HSE06 (relaxed in HSE06) run on a-In-Sn-O (In:Sn = 9:1) containing an H_i defect, 16 sampled electron trap sites, EF at the CBM (remark: a learned potential made the glass; not checked against measurements) finished: share of sites whose stable charge is +1 = 100 %